Computed values

crystal; symmetry; system; theory; remark; result
Hf-Rh-Pd-Zn compound HfRhPdZn; I-4m2; -; r2SCAN; -; "density of states within about 0.2 eV of the Fermi level 0.294 states/eV per atom; mean Fermi velocity 6.881 10⁵ m/s"
Y-Hf-Rh compound Y4HfRh5; P4/mmm; +1.5% uniaxial deformation along [001], cell otherwise fixed; r2SCAN; doubtful; energy relative to the unstrained cell 2.652 meV/atom
Ru3WGe4; R3; -; PBEsol; -; energy of formation -0.19 eV/atom
D019 Fe3Ga; P63/mmc; +1.5% (0001) biaxial strain; PBEsol; -; mean in-plane stress, positive in tension 5.165 GPa
Mn-Fe-Ni compound MnFe2Ni; P4/mmm; +1.6% (001) biaxial strain; LDA; doubtful; "density of states within about 0.2 eV of the Fermi level 1.255 states/eV per atom; mean Fermi velocity 2.777 10⁵ m/s; spin polarisation near the Fermi level 2.87 %; largest spin moment on one atom 1.583 μB"
Al4CO4; Cmc21; +1.5% strain applied along the [001] axis; r2SCAN; -; "longest distance from C to its first shell of neighbours 1.958 Å; mean transverse strain -0.433 %"
Cd6S2SeTe3; P3m1; -0.8% (10-10) biaxial strain; r2SCAN; -; "energy relative to the unstrained cell 1.022 meV/atom; mean in-plane stress, positive in tension -0.549 GPa"
sodium sulfide NaS; Cmce; +1.5% [100]/[010] shear strain; vdW-DF-cx; -; hole mass (harmonic mean over directions) 1.543 m_e
Au-Ag compound AuAg; P21/m; -; PBEsol; -; shortest distance from Au to another atom 2.835 Å
Sr-Pd-Tl compound SrPdTl; P-62m; -; PBEsol; -; "shear modulus (Hill average) 23.57 GPa; Young's modulus (Hill average) 62.22 GPa; elastic constant C11 85.66 GPa; elastic constant C12 43.51 GPa; elastic constant C13 46.84 GPa; elastic constant C33 73.25 GPa"
BaSiF6; R-3; keeping the SrSiF6 lattice; optPBE-vdW; doubtful; hole mass (harmonic mean over directions) 3.229 m_e
LaAgSb; P63/mmc; -; PBEsol; -; "shear modulus (Hill average) 39.01 GPa; Young's modulus (Hill average) 98.53 GPa; elastic constant C11 132.7 GPa; elastic constant C12 60.17 GPa; elastic constant C13 44.66 GPa; elastic constant C33 82.95 GPa"
iron germanide FeGe2; P4/mmm; ferromagnetic (100) sheets with alternating magnetization; WC; -; net moment 0.00 μB/atom
rubidium potassium indium antimonide Rb2KIn3Sb2; R-3m; -; HSE06; doubtful: it includes the strain energy of another functional's geometry; energy of formation -0.13 eV/atom
gold tin antimonide Au2SnSb; Imma; -; r2SCAN; -; energy of formation -0.06 eV/atom
C14H10P2; P21/c; -; r2SCAN+D3(BJ)-ATM; -; calculated band gap 2.37 eV